hybrid DFT (HSE06) gives a Te_Cd^× center (site 4 of 8) in Cd8S6SeTe (R3m, rhombohedral) (48-atom cell) a mean radial shift ⟨Δr⟩ of the defect's first neighbours (negative if inward) of 0.196 Å and a largest atomic shift in the host crystal of 0.221 Å.
DFT (PBEsol) predicts that a Sb_W center in Al12W (Im-3, cubic) (1 in 4) (remark: doubtful) has a ΔE_sub of 3.02 eV.
r2SCAN+SOC gives a P_Se center (site 1 of 3) in Cu3SbSe4 (Pmn2_1, orthorhombic) (1 in 16) an electronic density of states near the Fermi level (within about 0.4 eV) of 0.338 states/eV per atom.
DFT (PBEsol) gives Au3S4Ta (P-43m, cubic) a bulk elastic modulus of 42 GPa.
hybrid DFT (HSE06) predicts that a Si_P center (site 2 of 3) in Al5GaP6 (P31m, trigonal) (1 in 18) has a computed maximum gap around the Fermi energy of 2.079 eV and a computed energy of the lowest unoccupied state relative to the highest occupied state of 0.000 eV.
DFT (r2SCAN) predicts that VWIr2 (Imma) has a heat of formation of -0.36 eV per atom.
hybrid DFT (HSE06) predicts that AcBr2I (Cmcm, orthorhombic) has an atomic volume of 35.2 Å³ per atom.
DFT (PBEsol) predicts that N2TaW (Pc, monoclinic) has an electronic density of states near the Fermi level (within about 0.4 eV) of 0.362 states/eV per atom and a mixing energy relative to WN and TaN in the I41md structure of -3.494 meV atom⁻¹.
DFT (r2SCAN) predicts that the (001) surface of ZrNi4P2 (P42/mnm) (7.1 Å film) has an average nearest-neighbor distance of 2.277 Å, a vertical distance between the film's topmost and bottommost nuclei of 5.457 Å and a shortest interatomic distance of 2.180 Å.
DFT (PBEsol) predicts that the (110) surface of ScHfRhCo (F-43m) (6.7 Å film) has a work function of 4.08 eV.
rMS-RPBEl gives a (100)-oriented PtTa5 surface (Cmmm, orthorhombic) (10.0 Å film) (remark: doubtful: it includes the strain energy of another functional's geometry) a surface energy per unit area of 2.92 J m-2.
hybrid DFT (HSE06) predicts that a C_P center in P3V5 (P6_3/mcm, hexagonal) (1 in 12) has a ΔE_sub of 2.09 eV.
DFT (r2SCAN) predicts that AgAl (Fmm2, orthorhombic) has an electronic density of states near the Fermi level (within about 0.4 eV) of 0.339 states/eV per atom.
BLYP predicts that Ti3In (Pm-3m) has an electronic density of states near the Fermi level (within about 0.4 eV) of 1.463 states/eV per atom.
hybrid DFT (HSE06) predicts that AsCa2Rh3 (R-3m, rhombohedral) has an electronic density of states near the Fermi level (within about 0.4 eV) of 0.379 states/eV per atom.
DFT (PBEsol) gives a (010)-oriented N6Y5Zr surface (C2/m, monoclinic) (10.2 Å film) a surface energy per unit area of 2.19 J m-2.